r2SCAN+rVV10 gives a cluster of 4 manganese atoms on hydroxylated monoclinic HfO₂(1̄11) with terminal and bridging OH densities of 2.3 and 2.3 per nm² (energetically best arrangement flat on the substrate) a shortest Mn-Mn distance within the cluster of 2.54 Å, a shortest distance to a surface O atom of 2.05 Å, a net Bader charge on the cluster of 1.13 e, a net Hirshfeld spin moment on the cluster of 8.8 μB and an adhesion energy against the free cluster frozen in this shape (positive if bound) of 4.58 eV.